HSE06-D3(BJ)//r2SCAN+rVV10 with a ωB97M-V cluster correction run on α-cristobalite SiO2(101) with 4.9 single silanols per nm², etch step (*O)2(*S)SiF + HF(g) → (*O)2SiF2 + *SH (HF breaking the Si-S back bond; S in place of one of the site's O neighbours), 1.63 nm² cell (remark: r2SCAN+rVV10 missed its lab check on barriers; a higher saddle may lie on the way) finished: forward barrier from the adsorbed state = 1.81 eV, E(TS) − E(separated reactants) = 1.10 eV, Ea,rev = 1.23 eV
r2SCAN+rVV10 run on Cl-passivated Si(001)-(2×1), reaction PH3(g) + Cl* → PH2* + HCl(g) (exchange with a surface group; the two bonds swap partners) at a surface Si atom, 2.36 nm² slab cell (remark: not checked against measurements) finished: Ea (relative to the adsorbed state) = 0.94 eV, apparent activation energy (TS relative to the separated reactants) = 0.82 eV, reverse barrier from an intermediate = 0.12 eV